DFT results

DFT-r2SCAN predicts that Fe7Pt9 (space group No. 139) (remark: not the ground state) has a total magnetic moment per atom of 0.3 μB per atom.
DFT-HSE06 gives plutonium(III) oxysulfide (space group No. 164) (+0.8% uniaxial strain along [0001]) a total magnetic moment per atom of 2.0 μB per atom.